DD-r2SCAN gives Rh on Hf's site in HfZrO4 (space group Pc) (net spin 1 μB at charge 0 and 0 μB at charge -1) a (0/1-) defect level above the top of the valence band of 2.25 eV and a (0/1-) defect level below the bottom of the conduction band of 4.08 eV.
HISS gives interstitial Ni in monoclinic HfO2 (space group P21/c) (net spin 1 μB at charge +1 and 0 μB at charge 0) (remark: this method missed its lab check) a (1+/0) defect level above the top of the valence band of 5.46 eV and a (1+/0) defect level below the bottom of the conduction band of 1.12 eV.
HSE06 hybrid DFT gives the lithium–boron complex (Li_{Ga}–B_{Ga}) in wurtzite gallium nitride (spin state with total moment 1 μB for defect charge -1 and 0 μB for defect charge -2) a (1-/2-) defect level above the top of the valence band of 1.39 eV and a (1-/2-) defect level below the bottom of the conduction band of 1.82 eV.
HSE06 hybrid DFT gives the oxygen–magnesium complex (Oᵢ–Mg_{Si}) in 4H-silicon carbide (space group P6₃mc) (lowest formation energy configuration for each q) (remark: not checked against measurements) a (1-/2-) defect level above the top of the valence band of 2.39 eV, a d(E_T − E_V)/dp, -1/-2 level of 4 meV/GPa and a linear pressure coefficient of E_CBM − ε(-1/-2) of -2 meV/GPa.